the conversion of adsorbed CH3CH2OH to adsorbed CH3CHOH plus adsorbed hydrogen on Ru(0001) covered beforehand by 1.3 DMPD per nm² (1.59 nm² cell, dmpd: 2,4-dimethylpentadienyl) was studied in harmonic transition-state theory on RPBE//rev-vdW-DF2 (remark: any barrier to entering the layer is left out), where its log10 of the reaction probability per collision from the gas (300 °C, if the layer doesn't block it) equals -12.1. the elementary step HCOOH* → COOH* + H* on CH2CHCH2-covered Rh(211) with 2.8 preadsorbed CH2CHCH2 per nm² (supercell area of 1.07 nm²) was studied in harmonic transition-state theory on rev-vdW-DF2 (remark: this method missed its lab check on clean surfaces' barriers; the layer rearranges into a higher form than its reference, and a lower one may exist; any barrier to entering the layer is left out), where its log10 of the reaction probability per collision from the gas (300 °C, if the layer doesn't block it) equals -0.9. MoI4* → MoI3* + I* on the Si-terminated tetragonal MoSi2(112) surface with 6.5 CH3/nm² preadsorbed (supercell area of 1.24 nm²) was studied in harmonic transition-state theory on r2SCAN+rVV10//rev-vdW-DF2 (remark: the same calculation in rev-vdW-DF2 missed its lab check on clean surfaces' barriers; the layer has a lower arrangement that the search missed; the barrier may be far too high, as the path may not begin at the reactant's lowest pose; the surface itself rearranges; the layer rearranges into a higher form than its reference, and a lower one may exist; close to its periodic image, so may depend on the cell's size; may include a further rebuilding of the surface; getting through the layer probably has a higher barrier; may be too fast, as any rise to the separated fragments isn't counted), where its log10 of the reaction probability per collision from the gas (300 °C, if the layer doesn't block it) equals -12.7. Within harmonic transition-state theory on optB88-vdW//rev-vdW-DF2, the reaction Ru(acac)3* → Ru(acac)2* + acac* on Al-terminated RuAl(100) precovered with 11.2 H per nm² (1.61 nm² cell, acac: acetylacetonate) (remark: the same calculation in rev-vdW-DF2 missed its lab check on clean surfaces' barriers; any barrier to entering the layer is left out; may be too fast, as any rise to the separated fragments isn't counted) is found to have a log10 of the reaction probability per collision from the gas (300 °C, if the layer doesn't block it) of 0.0. Within harmonic transition-state theory on RPBE//rev-vdW-DF2, Cl elimination from adsorbed Si2Cl6 to adsorbed SiCl2SiCl3 on Si-terminated PtSi(011) (lattice axes b < a < c) carrying 15.8 preadsorbed Si/nm² (supercell area of 1.58 nm²) (remark: the search may have missed a lower arrangement of the layer; DFT didn't follow the whole path; may be too fast, as any rise to the separated fragments isn't counted) is found to have a log10 of the reaction probability per collision from the gas (300 °C) of -16.5. Within harmonic transition-state theory on rev-vdW-DF2, the decomposition of *Mo(C6H6)2 to *Mo(C6H6) and *C6H6 on NH-modified Mo(321) (NH coverage 10.8 nm⁻²) (supercell area of 1.67 nm²) (remark: this method missed its lab check on clean surfaces' barriers; a lower path may have been missed; may be too fast, as any rise to the separated fragments isn't counted) is found to have a log10 of the reaction probability per collision from the gas (300 °C, if the layer doesn't block it) of -9.1. Within harmonic transition-state theory on optB88-vdW//rev-vdW-DF2, the reaction SiCl4* → SiCl3* + Cl* on Si-terminated NbSi2(10-12) precovered with 16.3 F per nm² (1.53 nm² cell) (remark: the same calculation in rev-vdW-DF2 missed its lab check on clean surfaces' barriers; the layer has a lower arrangement that the search missed; the barrier may be too high, as the path starts above the reactants' lowest state; the surface itself rearranges; counts from the reactant's rearranged layer; the top may be too high, as its layer is in a higher form than the reactant's; may include a further rebuilding of the surface; may be too fast, as any rise to the separated fragments isn't counted) is found to have a log10 of the reaction probability per collision from the gas (300 °C, if the layer doesn't block it) of -29.1. SiH3N(CH3)2* → N(CH3)2* + SiH3* on C54-TiSi2(111) (Si-terminated) with 8.8 Br/nm² preadsorbed (supercell area of 1.36 nm²) was studied in harmonic transition-state theory on RPBE//rev-vdW-DF2 (remark: the layer has a lower arrangement that the search missed; the surface itself rearranges; the layer rearranges into a higher form than its reference, and a lower one may exist; the search may have missed a lower arrangement of the layer; may include a further rebuilding of the surface; the layer is metastable; only an estimate, as no saddle converged; may be too fast, as any rise to the separated fragments isn't counted), where its log10 of the reaction probability per collision from the gas (300 °C, if the layer doesn't block it) equals -40.1. Within harmonic transition-state theory on RPBE//rev-vdW-DF2, WO2Cl2* → WOCl2* + O* on I-precovered, Si-terminated tetragonal WSi2(112) (5.6 I/nm²) (supercell area of 1.24 nm²) (remark: the surface itself rearranges; counts from the reactant's rearranged layer; the top may be too high, as its layer is in a higher form than the reactant's; may include a further rebuilding of the surface; may be too fast, as any rise to the separated fragments isn't counted) is found to have a log10 of the reaction probability per collision from the gas (300 °C, if the layer doesn't block it) of -25.5. the reaction Co(iPr-amd)2* → Co(CH3CH(CH3)NC(CH3)NC(CH3)CH3)(iPr-amd)* + H* on Co/Si-terminated CoSi(100) precovered with 10.2 H per nm² (1.56 nm² cell, iPr-amd: N,N'-diisopropylacetamidinate) was studied in harmonic transition-state theory on RPBE//rev-vdW-DF2 (remark: the barrier may be far too high, as the path may not begin at the reactant's lowest pose; may be too fast, as any rise to the separated fragments isn't counted; may be bound too weakly, as this method favours another spin), where its log10 of the reaction probability per collision from the gas (300 °C, if the layer doesn't block it) equals -37.1. Within harmonic transition-state theory on RPBE//rev-vdW-DF2, the reaction Al(C2H5)2(Cp)* → Al(C2H5)(Cp)* + C2H5* on Al-terminated Ni2Al3(10-11) (remark: no saddle was found on the path) is found to have a log10 of the reaction probability per collision from the gas (300 °C) of -4.9. the reaction MoO2Cl2* → MoO2Cl* + Cl* on Si-terminated Mo3Si(110) precovered with 11.8 O per nm² (1.35 nm² cell) was studied in harmonic transition-state theory on r2SCAN+rVV10//rev-vdW-DF2 (remark: the same calculation in rev-vdW-DF2 missed its lab check on clean surfaces' barriers; the layer has a lower arrangement that the search missed; the surface itself rearranges; the layer rearranges into a higher form than its reference, and a lower one may exist; any barrier to entering the layer is left out), where its log10 of the reaction probability per collision from the gas (300 °C, if the layer doesn't block it) equals 0.0.